First-principles data

| Crystal | Symmetry | System | Theory | Result |
|---|---|---|---|---|
| Ta₄CoNi intermetallic | Cmme | SL with (m, n) = (1, 1) | EAM (force field) | bulk elastic modulus 163 GPa |
| Fe₃CoPd₂ intermetallic | P2/m | - | PBEsol | a-axis lattice constant 4.371 Å; lattice constant b 2.690 Å; lattice constant c 6.416 Å; ρ_calc 9.743 g cm⁻³; mean nearest-neighbour distance 2.460 Å; cell angle beta (conventional cell) 96.96 degrees |
| Ti₂W₄MnCo intermetallic | P2₁/m | SL with (m, n) = (2, 2) | PBEsol | E_form -0.1 eV/atom |
| NaLiCa2Cl6 | R3 | 2 + 2 superlattice | PBEsol | calculated band gap Eg 5.6 eV |
| SnGeSe4 | I-4 | 1 + 1 superlattice | evGW@r2SCAN | median of the energy distribution of optical transitions 6.144 eV |
| CdTiGa₂ intermetallic | P4/mmm | - | MACE-MPA-0 (machine-learned potential) | G_Hill 49.69 GPa; polycrystalline Young's modulus (Hill) 127.3 GPa; elastic constant C11 151.0 GPa; elastic constant C12 62.37 GPa; elastic constant C13 72.21 GPa; elastic constant C33 156.8 GPa |
| HgZn₂SeTe₂ | C222 | - | LDA | calculated band gap Eg 0.0 eV |
| LaCePt8 | P4/mmm | 1 + 1 superlattice | HSE06 | calculated band gap Eg 0.0 eV |